Hf₂Co₄AgAu in I4/mmm by DFT (PBEsol) => enthalpy of mixing ΔH_mix from the P4/mmm end members HfCo₂Au and HfCo₂Ag -1.009 meV/atom, Poisson's ratio ν_H in the Hill approximation 0.280, polycrystalline P-wave velocity 4.979 km/s, S-wave velocity of the polycrystalline material 2.751 km/s, Debye temperature from elastic constants 380.5 K